Simulation summary

Calculations on the reaction Co(iPr-amd)2* → Co(iPr-amd)* + iPr-amd* on Si-terminated CoSi2(111) precovered with 6.1 H per nm² (1.49 nm² cell, iPr-amd: N,N'-diisopropylacetamidinate) with rev-vdW-DF2 (remark: the barrier may be far too high, as the path may not begin at the reactant's lowest pose; a lower path may have been missed) yield a transition-state Co–N bond length for the bond being broken of 2.70 Å, a TS imaginary mode frequency with a frozen slab (absolute value) of 64 cm⁻¹, a net atomic Bader charges summed over the adsorbate in the transition state of -0.99 e and a ZPE difference between transition state and initial state of 0.00 eV.

With rev-vdW-DF2, we obtain for the reaction Co(iPr-dad)2* → Co(iPr-dad)* + iPr-dad* on Co/Si-terminated CoSi(100) precovered with 20.5 Co per nm² (1.56 nm² cell, iPr-dad: 1,4-diisopropyl-1,4-diazabutadiene) (remark: the barrier may be far too high, as the path may not begin at the reactant's lowest pose; the surface itself rearranges; DFT didn't follow the whole path) a transition-state Co–N bond length for the bond being broken of 2.97 Å, a TS imaginary mode frequency with a frozen slab (absolute value) of 40 cm⁻¹, a net atomic Bader charges summed over the adsorbate in the transition state of -0.60 e and a ZPE difference between transition state and initial state of 0.07 eV.